NaMgBi (P4/nmm)
functional: r2SCAN+rVV10
density-of-states mass of the electrons: 0.07 mₑ
electron mass in the lightest direction: 0.07 mₑ
electron mass in the heaviest direction: 0.09 mₑ
electrons' distance to the next band at their edge: 0.45 eV
density-of-states mass of the holes: 2.22 mₑ
hole mass in the lightest direction: 0.27 mₑ

orthorhombic tantalum dihydride (Pnma)
functional: r2SCAN
energy of formation: -0.07 eV per atom

rhombohedral Na1 O2 Ta1 (R3m)
functional: r2SCAN
theoretical least direct gap: 2.20 eV

Bi2IBr (C2/m)
functional: r2SCAN+rVV10, averaged at 300 K
mean hole mass: 0.43 mₑ

trigonal Ca1 Ga1 P1 Si1 Zn1 (P3m1)
functional: HSE06
theoretical least direct gap: 0.66 eV

triclinic Cs9 Mo6 O40 Re5 (P1)
functional: r2SCAN
remark: without LO-TO splitting
top optical phonon: 1004 cm⁻¹

rhombohedral B2 C1 Lu1 (R-3m)
functional: LDA
depth of absorption at 30.4 nm by TDDFT: 9.4 nm
depth of absorption at 58.4 nm by TDDFT: 11.0 nm
reflectance at 30.4 nm by TDDFT: 3.56 %
reflectance at 58.4 nm by TDDFT: 13.0 %

AlB2-type hafnium diboride
functional: r2SCAN, for the best-conducting or the mean polarisation
remark: above a zero of ε1 at 0.84 eV that is too damped to count
energy of the lowest plasmon for the best-conducting or the mean polarisation: 22.09 eV